Computed values

- (CH3)3SiCl* on an otherwise adsorbate-free Pt(111) facet, non-dissociative adsorption, θ = 0.94 nm⁻²: rev-vdW-DF2 (remark: at best metastable, as a reacted form is lower in r2SCAN+rVV10) min. d(Cl–Pt), adsorbate Cl to surface Pt 2.66 Å